Calculated properties

Calculations on La2PdSi (Amm2) with r²SCAN yield a volume of 26 Å³ per atom.

With PET-OMat-S (machine-learned potential), we obtain for In₂CrN₃ (C2/m, no. 12) a volume of 12 Å³ per atom.